With the RPA on formation and cohesion (on r2SCAN's orbitals), we obtain for rhombohedral Al4C3 a random-phase-approximation (RPA) formation energy of -0.30 eV atom⁻¹ and an atomisation energy per atom within the random phase approximation (RPA) of 5.19 eV atom⁻¹. As measured, it has a formation enthalpy of -208 kJ/mol, or -0.308 eV/atom (trigonal, 298.15 K).
Calculations on monoclinic C6H6O8N4 (#14) with the RPA on formation and cohesion (on r2SCAN's orbitals) yield a random-phase-approximation (RPA) formation energy of -0.26 eV atom⁻¹ and an atomisation energy per atom within the random phase approximation (RPA) of 4.23 eV atom⁻¹.
Calculations on the (110) surface plane of orthorhombic V3N2 (#31) with DFT (r2SCAN) yield a γ_surf of 2.46 J m⁻².
With r2SCAN+rVV10, we obtain for the (121) surface plane of orthorhombic RbPb2F5 (#71) a γ_surf of 0.26 J m⁻².
With hybrid DFT (HSE06), we obtain for orthorhombic LiScF4 (#60) a computed E_gap of 8.95 eV.
With hybrid DFT (HSE06), we obtain for cubic Ca12Be17O29 (#216) a computed lowest direct bandgap of 5.05 eV.
With the RPA on a reaction (on r2SCAN's orbitals), we obtain for cubic Li2PtH6 (#225) a RPA decomposition energy per H2 released of 0.17 eV per molecule.
Calculations on orthorhombic Ca3Ag3Al8 (#71) with DFT (r2SCAN) yield a magnetization M of 0.00 Bohr magnetons per atom.
With r2SCAN+U, we obtain for orthorhombic ZnV3O8 (#45) (remark: the magnetic order is undecided) a largest atomic magnetic moment of 0.70 Bohr magnetons, a μ_0M of 0.08 T and an energy change from FM to the most stable non-FM ordering of 0.0 meV per magnetic atom.
With DFT (r2SCAN), we obtain for the (111) surface plane of tetragonal Pb8Te (#139) a γ_surf of 0.24 J m⁻².
Calculations on trigonal In2As2Te5 (#164) with vdW-DF-cx yield an average volume per atom of 28.4 Å³ per atom.
Calculations on tetragonal MgZn2P2 (#115) with DFT (r2SCAN) yield a ρ_calc of 3.70 g/cm³, a formation energy with respect to competing phases of 64 meV/atom and a cohesive energy (E_coh) of 2.71 eV atom⁻¹.
With DFT (r2SCAN), we obtain for the (103) surface of CdIn2SnAs4 (I-42m) a γ_surf of 0.62 J m⁻².
With diffusion Monte Carlo on cohesion (with LDA's fixed nodes, against r2SCAN), we obtain for hexagonal Li3P (#194) a ΔE_coh (DMC − DFT) of 0.01 eV atom⁻¹.
With r2SCAN+U+rVV10, we obtain for tetragonal Sr3Fe2O5Br2 (#139) a computed difference between the minimum direct gap and the fundamental band gap of the freestanding monolayer of 0.02 eV, a depth of the highest occupied state below the vacuum level in an isolated layer of 6.43 eV, a ΔE_vac across an isolated layer of 0.00 eV, a computed E_g(monolayer) − E_g(bulk) of 0.00 eV and a net sheet magnetisation of a free-standing layer of 0 μB per nm².
Calculations on rhombohedral K3Cu3P2 (#166) with DFT (r2SCAN) yield an E_form of -0.42 eV atom⁻¹.